| crystal | space group | system | functional | result |
|---|---|---|---|---|
| rhombohedral NiTiSi<sub>4</sub> | R-3m, rhombohedral | (11-20)-oriented surface, 3.6 Å slab | GGA-PBEsol | mean distance to the nearest neighbour 2.299 Å; distance between the film's outermost nuclei 2.111 Å; shortest distance between two atoms 2.235 Å |
| zincblende AlP | F-43m, cubic | (110)-oriented surface, 13.6 Å slab | GGA-PBEsol | surface energy 1.00 J/m2 |
| tetragonal InScYN<sub>3</sub> | I4mm, tetragonal | (110)-oriented surface, 4.7 Å slab | GGA-PBE | electron affinity 3.05 eV |
| orthorhombic BAlN<sub>2</sub> | Pmn2<sub>1</sub>, orthorhombic | - | GGA-PBEsol | volume 8.0 Å³/atom |